DFT results

Task: estimate the RPBE-D3(0) on r2SCAN+rVV10 geometries result for H2O/porous graphene (one molecule, free-standing sheet, one C6 ring removed, 6 rim atoms with one H each) (remark: r2SCAN+rVV10 missed its lab check on the few such cases measured; partly strain, at r2SCAN+rVV10's lattice constant).
Answer: energy of the penetration transition state with respect to the free gas 0.91 eV and permeation barrier from the physisorbed state 1.20 eV